Simulation summary

## BeGaBO₄ (R-3)
r²SCAN, Reuss's bound at 300 K results
Reuss bulk modulus at 300 K by r2SCAN: 184.7 GPa

## Sr₆Mg₂₃Bi (Fm-3m)
r²SCAN, Reuss's bound at 300 K results
Reuss bulk modulus at 300 K by r2SCAN: 28.3 GPa

## Mn2GeAs3 (Imm2)
r²SCAN, Reuss's bound at 300 K results
Reuss bulk modulus at 300 K by r2SCAN: 58.6 GPa

## MgCo₂O₄ (P4₁22)
r²SCAN, Reuss's bound at 300 K results
Reuss bulk modulus at 300 K by r2SCAN: 193.3 GPa

## ordered Mg₀.₈Cd₀.₂S (Cmc2₁)
r²SCAN, Reuss's bound at 300 K results
Reuss bulk modulus at 300 K by r2SCAN: 58.3 GPa

## ZnPtO₂ (P4₂/mmc)
r²SCAN, Reuss's bound at 300 K results
Reuss bulk modulus at 300 K by r2SCAN: 174.9 GPa

## orthorhombic CaZrO₃
r²SCAN, Reuss's bound at 300 K results
Reuss bulk modulus at 300 K by r2SCAN: 157.0 GPa
expt.: bulk modulus 154 GPa (GdFeO3-type perovskite, isothermal, from high-pressure compression)

## D019 WIr3 (P63/mmc)
r²SCAN, Reuss's bound at 300 K results
Reuss bulk modulus at 300 K by r2SCAN: 370.5 GPa

## AlSbO₄ (I4₁md)
r²SCAN, Reuss's bound at 300 K results
Reuss bulk modulus at 300 K by r2SCAN: 210.4 GPa

## Tm2BeB3C2 (Pmc21)
r²SCAN, Reuss's bound at 300 K results
Reuss bulk modulus at 300 K by r2SCAN: 162.8 GPa

## BN (Amm2)
r²SCAN, Reuss's bound at 300 K results
Reuss bulk modulus at 300 K by r2SCAN: 240.9 GPa
expt.: BN (zinc blende, F-43m): bulk modulus 400 GPa (300 K, adiabatic, derived from elastic constants)

## KC₄ (Immm)
r²SCAN+rVV10, Reuss's bound at 300 K results
Reuss bulk modulus at 300 K by r2SCAN: 16.1 GPa